Computed values

According to DFT-PBEsol, ordered Hf0.8Zr0.2N (#166) (5 GPa) has a density of states N(E) averaged over approximately EF ± 0.2 eV of 0.321 states/eV per atom.
According to BLYP, Fe2Si (P63/mmc) has a density of states N(E) averaged over approximately EF ± 0.2 eV of 0.984 states/eV per atom, an electron spin polarization in an energy window around EF of -43.10 % and a highest spin moment of any atom of 2.049 μB.
At the PW91 level, TiCoZn2 (#225) shows a density of states N(E) averaged over approximately EF ± 0.2 eV of 0.554 states/eV per atom and an average Fermi velocity of 3.553 10⁵ m/s.
According to WC, Li3Au (#225) has a density of states N(E) averaged over approximately EF ± 0.2 eV of 0.329 states/eV per atom and an average Fermi velocity of 7.198 10⁵ m/s.
According to DFT-PBE, TiGa2 (P6/mmm) has a density of states N(E) averaged over approximately EF ± 0.2 eV of 0.856 states/eV per atom, an average Fermi velocity of 2.639 10⁵ m/s, an electron spin polarization in an energy window around EF of 37.03 %, a highest spin moment of any atom of 0.297 μB, a ħω_p,ab of 3.719 eV and a free-carrier plasma energy in the c direction of 4.577 eV.
According to DFT (LDA), HfSiCSn (P3m1) has a density of states N(E) averaged over approximately EF ± 0.2 eV of 0.434 states/eV per atom.
At the DFT-PBE level, IrCo3 (P-6m2) (+1% biaxial strain in the (0001) plane) shows a density of states N(E) averaged over approximately EF ± 0.2 eV of 1.235 states/eV per atom, an average Fermi velocity of 2.635 10⁵ m/s, an electron spin polarization in an energy window around EF of -4.55 % and a highest spin moment of any atom of 1.746 μB.
According to DFT-PBEsol, FeCoNi2B2 (Fmm2) (+2.4% uniaxial strain along [010], other dimensions held) has a density of states N(E) averaged over approximately EF ± 0.2 eV of 0.916 states/eV per atom, an electron spin polarization in an energy window around EF of -36.49 %, a highest spin moment of any atom of 1.973 μB, a strain-induced change in total energy of 5.205 meV atom⁻¹ and an applied uniaxial stress (σ > 0 for tension) of 8.140 GPa.
At the BLYP level, Ru3Rh (R-3m) shows a density of states N(E) averaged over approximately EF ± 0.2 eV of 1.046 states/eV per atom and an average Fermi velocity of 5.779 10⁵ m/s.
According to DFT (LDA), TlAsSi2N4 (#82) (4 GPa) has a density of states N(E) averaged over approximately EF ± 0.2 eV of 0.446 states/eV per atom.
At the DFT-PBEsol level, TiAl (P-6m2) (+1.6% biaxial strain in the (11-20) plane, other dimensions held) shows a density of states N(E) averaged over approximately EF ± 0.2 eV of 1.285 states/eV per atom, an average Fermi velocity of 2.887 10⁵ m/s, a strain-induced change in total energy of 6.218 meV atom⁻¹ and an average of the two in-plane principal stresses (tension taken as positive) of 3.777 GPa.
At the r2SCAN+rVV10 level, Hf3V3C4 (#156) shows a density of states N(E) averaged over approximately EF ± 0.2 eV of 0.354 states/eV per atom.